DFT results

famatinite-type In$_{0.75}$Ga$_{0.25}$As, under uniaxial strain of +3% in the [001] direction by PET-OMat-S (machine-learned potential) → E$_{strain}$ 4.112 meV/atom, longitudinal stress in uniaxial tension (+) or compression (−) 1.599 GPa
fcc rhodium, +2% biaxial strain parallel to (110), zero out-of-plane strain by GFN1-xTB (tight binding) → E$_{strain}$ 16.94 meV/atom, average in-plane stress (σ$_{xx}$ + σ$_{yy}$)/2 (tensile > 0) 7.701 GPa